DFT results

Task: estimate the r2SCAN+D3(BJ) result for trigonal WMoSe<sub>3</sub>Te (#156).
Answer: formation energy from the elements -0.55 eV/atom

Q: What does HISS give for Mg4LaSi3 (P4/mmm) (on the lattice of Mg4LaGa3)?
A: The theoretical bandgap energy is 0.00 eV.

Task: estimate the r2SCAN+D3(BJ)-ATM result for orthorhombic Ti<sub>5</sub>Al (#65).
Answer: average DOS within approximately ±0.2 eV of the Fermi level 1.168 states/eV per atom

Q: What does HSE12s give for PdAuZn (I4mm) (remark: doubtful: it relaxed to a cell whose proportions differ from the given one's by over 8%)?
A: The min. optical phonon freq. at Γ (imag. as negative) is 101.0 cm⁻¹.

Q: What does PET-OMAD-S (machine-learned potential) give for tetragonal Ga<sub>2</sub>AlBN<sub>4</sub> (#111)?
A: The bulk modulus K is 221 GPa.

Q: What does PBEsol on HSE06 bands + SOC give for tetragonal Ga<sub>3</sub>P<sub>2</sub>As (#119) (-3% biaxial strain parallel to (001))?
A: The 300 K electron mobility averaged over x, y and z is 395.5 cm²/(V s), the mean electron mobility in the plane of strain at 300 K is 333.1 cm²/(V s), the mobility of electrons along the normal to the strained plane at T = 300 K is 520.4 cm²/(V s), the isotropically averaged hole mobility (T = 300 K) is 685.6 cm²/(V s), the average μ<sub>h</sub> in the strain plane at 300 K is 751.5 cm²/(V s) and the out-of-plane hole mobility at 300 K (normal to the strain plane) is 553.6 cm²/(V s).

Task: estimate the DFT-r2SCAN result for monoclinic CaZrGeO<sub>5</sub> (#15).
Answer: mean atomic volume 13.4 Å³ per atom

Task: estimate the DFT-r2SCAN result for hexagonal Mo<sub>3</sub>Rh<sub>2</sub>Co (#187) (at a pressure of 4 GPa).
Answer: relative volume change -1.526 %